Simulation summary

Ru4Sr11O24 (I4_1/a) by r²SCAN -> mean Bader basin volume (Sr) 16.0 Å³, mean Bader basin volume (Ru) 9.0 Å³, mean Bader basin volume (O) 13.8 Å³
PbTl2GeBr6 (P2_1/c) by r2SCAN+rVV10 -> mean Bader basin volume (Tl) 31.2 Å³, mean Bader basin volume (Pb) 24.7 Å³, mean Bader basin volume (Ge) 17.4 Å³, mean Bader basin volume (Br) 36.8 Å³
Hg3Tl2Br8 (C2/m) by r2SCAN+rVV10 -> mean Bader basin volume (Tl) 31.7 Å³, mean Bader basin volume (Hg) 24.6 Å³, mean Bader basin volume (Br) 36.2 Å³
Y3NiB7 (Cmcm) by r²SCAN -> mean Bader basin volume (Y) 13.8 Å³, mean Bader basin volume (Ni) 10.7 Å³, mean Bader basin volume (B) 10.6 Å³